Computed values

[r²SCAN] F5LiTi in Immm: average volume per atom = 12.9 Å3/atom
[r²SCAN] Ge3Yb5 in P63/mcm: ρ × λ (worst axis) = 76.0 ×10⁻¹⁶ Ω m², degree of transport spin polarisation = 53 %
[r²SCAN] Ag3Sc4Sn in P4/mmm: Vzz at the Sc nucleus = -0.37 ×10²¹ V/m², (Vxx − Vyy)/Vzz at the Sc site = 0.99, Sc quadrupolar coupling constant CQ (absolute value) = 1.97 MHz, highest Sc NQR frequency = 0.377 MHz, Vzz at the Sn nucleus = -1.33 ×10²¹ V/m², (Vxx − Vyy)/Vzz at the Sn site = 0.00
[r²SCAN] Cu2RuTi3 in P4/mmm: copper site moment = 0.06 μB
[r²SCAN] MgZn3 in P63/mmc: CIELAB lightness L* = 87, CIELAB a* (+ red, − green) = 4, b* = -4, CIE 1976 a,b chroma = 5
[r2SCAN+rVV10] TaSeS in R3m: average Bader charge of Ta = 1.75 e, average Bader charge of Se = -0.78 e, average Bader charge of S = -0.97 e
[r²SCAN] Na4ZnU3N8 in R-3m: me* = 3.60 m_0
[r²SCAN] CuO in C2/m: log-log slope of magnetic moment versus volume = 0.19, bulk modulus B = 134 GPa
[r²SCAN] AlAuCuTi in F-43m: modulus of rigidity = 36.8 GPa, Young modulus = 102 GPa, Poisson ratio (ν) = 0.39, mass density = 9.26 g/cc, bulk modulus B = 153 GPa, AU = 6.6
[r2SCAN+rVV10] C9H24Ga2N2 in P2/c: average volume per atom = 8.4 Å3/atom
[HSE] Ba2BrClH2O2 in P3m1: calculated VBM–CBM gap = 5.88 eV
[r²SCAN] BaCo4Ge6 in I-42m: elastic modulus c11 = 229 GPa, elastic modulus c12 = 48.3 GPa, elastic modulus c13 = 67.6 GPa, elastic modulus c33 = 260 GPa, elastic modulus c44 = 78.4 GPa, elastic modulus c66 = 11.6 GPa
[r2SCAN+U] Gd3Fe4CmO12 in Pm: mean Gd Bader volume = 14.0 Å^3, mean Fe Bader volume = 7.3 Å^3, mean Bader volume per curium atom = 16.1 Å^3, mean O Bader volume = 12.1 Å^3
[r²SCAN] Eu2H4Pd in Pnma: elastic modulus c44 = 27.7 GPa, elastic modulus c55 = 21.5 GPa, elastic modulus c66 = 29.4 GPa
[r²SCAN] Mn2PtTi3 in P4/mmm: imaginary part of the interband dielectric function at 0.5 eV = 46, imaginary part of the interband dielectric function at 0.75 eV = 37, imaginary part of the interband dielectric function at 1 eV = 41, imaginary part of the interband dielectric function at 1.25 eV = 40, imaginary part of the interband dielectric function at 1.5 eV = 35, imaginary part of the interband dielectric function at 2 eV = 32
[r²SCAN] Ru2V3W in P4/mmm: reflectance dip wavelength = 650 nm, reflectance at the dip = 59 %